{"formula": "B20 RuGe", "case": "Sn substituting for Ru, 1 in every 16 substituted", "xc": "PBEsol+DMFT", "largest screened d-shell local moment in the paramagnetic phase [μ_B]": 0.154, "maximum short-time (τ = 0) d-shell moment [μ_B]": 1.450}
{"formula": "scandium iridium silicide ScIr6Si4", "sg": "P-6m2", "case": "neutral Ir vacancy (4-fold site), 33-atom host supercell", "xc": "DFT-HSE06", "density of electronic states g(E) within roughly 0.4 eV on either side of the Fermi level [states/eV per atom]": 0.220}